Task: estimate the HSE06 result for AlBa3O4F [I4/mcm, #140].
Answer: enthalpy of formation -3.08 eV per atom

Q: What does BLYP give for RhPtZnIn [Pmmm]?
A: The enthalpy of formation is -0.39 eV per atom.

Q: What does MACE-MPA-0 (machine-learned potential) give for ordered Zn0.5Cd0.5Se0.25Te0.75 [C2, #5]?
A: The enthalpy of formation is -0.53 eV per atom.

Task: estimate the PET-MAD-S 1.6 (machine-learned potential) result for ZrAlB4 [Pmma] (2 + 2 superlattice).
Answer: enthalpy of formation -0.49 eV per atom

Q: What does r2SCAN+rVV10 give for PbCa2Cl6 [C2/m, #12]?
A: The enthalpy of formation is -2.32 eV per atom.

Task: estimate the LDA result for WNbTa4C3 [P3m1, #156].
Answer: enthalpy of formation -0.52 eV per atom

Q: What does MACE-MPA-0 (machine-learned potential) give for Ba2La2O5 [C2/m]?
A: The enthalpy of formation is -3.15 eV per atom.

Q: What does HSE06+D3(BJ) give for AlGaZn3S6 [R3m, #160]?
A: The enthalpy of formation is -1.00 eV per atom.

Task: estimate the revTPSS result for Sn4NiCu [R-3m, #166] (remark: doubtful: it includes the strain energy of another functional's geometry).
Answer: enthalpy of formation -0.14 eV per atom

Q: What does vdW-DF3-opt1 give for SnZn2Hf2 [Cmmm, #65]?
A: The enthalpy of formation is -0.32 eV per atom.

Q: What does r²SCAN give for ordered Sr2Ir2Al0.5Ga0.5Si [I4mm, #107]?
A: The enthalpy of formation is -0.72 eV per atom.

Q: What does PBEsol give for Sr2ZnTeO6 [C2/m]?
A: The enthalpy of formation is -2.08 eV per atom.

Q: What does PBEsol give for GaZr3 [P63/mmc, #194]?
A: The enthalpy of formation is -0.35 eV per atom.

Q: What does PBEsol give for TaZrYO6 [P42nm, #102]?
A: The enthalpy of formation is -3.32 eV per atom.

Task: estimate the r²SCAN result for ZnRbP [P4/nmm, #129].
Answer: enthalpy of formation -0.49 eV per atom

Task: estimate the PBEsol result for Cd2MgS2Se [Imm2, #44].
Answer: enthalpy of formation -0.85 eV per atom

Q: What does rev-vdW-DF2 give for TiZr2S2Se4 [C2/m, #12]?
A: The enthalpy of formation is -1.41 eV per atom.

Task: estimate the HSE06 result for Sn3S2I2 [C2/m].
Answer: enthalpy of formation -0.46 eV per atom

Q: What does SevenNet-0 (machine-learned potential) give for SnSc2O [R-3m, #166]?
A: The enthalpy of formation is -1.74 eV per atom.

Q: What does PET-MAD-S 1.6 (machine-learned potential) give for AgMgSn [I4mm]?
A: The enthalpy of formation is -0.05 eV per atom.

Task: estimate the PET-MAD-S 1.6 (machine-learned potential) result for Ta4NbW [C2/m].
Answer: enthalpy of formation -0.03 eV per atom

Q: What does rSCAN give for ScSeF [C2/m, #12] (remark: doubtful: it includes the strain energy of another functional's geometry)?
A: The enthalpy of formation is -2.88 eV per atom.

Q: What does PBEsol give for Rh4TiAg3 [P4/mmm, #123]?
A: The enthalpy of formation is -0.01 eV per atom.

Task: estimate the HSE06 result for CuAgSi [P-6m2, #187].
Answer: enthalpy of formation 0.21 eV per atom

Task: estimate the HSE06 result for Ir4ZrMg3 [P4/mmm, #123] (remark: doubtful: it includes the strain energy of another functional's geometry).
Answer: enthalpy of formation -0.68 eV per atom

Q: What does LDA give for Zn4SnTe5 [P3m1, #156] (remark: doubtful: it includes the strain energy of another functional's geometry)?
A: The enthalpy of formation is -0.26 eV per atom.

Task: estimate the optB88-vdW result for Pb4SrSe5 [Immm, #71] (remark: doubtful: it includes the strain energy of another functional's geometry).
Answer: enthalpy of formation -0.93 eV per atom

Task: estimate the WC result for RhRbO2 [R-3m, #166] (remark: doubtful: it includes the strain energy of another functional's geometry).
Answer: enthalpy of formation -1.04 eV per atom

Q: What does r²SCAN give for BiSrRb [P4/nmm, #129]?
A: The enthalpy of formation is -0.87 eV per atom.

Task: estimate the SOGGA result for CaCu4Bi2 [R-3m].
Answer: enthalpy of formation -0.08 eV per atom

Q: What does r2SCAN+D3(BJ) give for Mg4Cl3FAt4 [I-42m, #121]?
A: The enthalpy of formation is -1.61 eV per atom.

Task: estimate the HSE06 result for Hg2C2P3N [P21, #4] (remark: doubtful: it includes the strain energy of another functional's geometry).
Answer: enthalpy of formation 0.49 eV per atom